Al (Fm-3m), cleavage through a sheet of Cr on Al sites in the (111) plane, 3.63 Cr per nm² or 1 per 4 primitive cells of the plane, neutral cell, cut between atomic planes 2.30 Å apart by r2SCAN (remark: not checked against measurements) → relaxed work of separation (both faces together) 1.984 J/m²
Co (P63/mmc), cleavage through a sheet of S on Co sites in the (0001) plane, 4.78 S per nm² or 1 per 4 primitive cells of the plane, neutral cell, cut between atomic planes 1.98 Å apart by r2SCAN on rescaled PBEsol geometries (remark: not checked against measurements) → relaxed work of separation (both faces together) 2.73 J/m²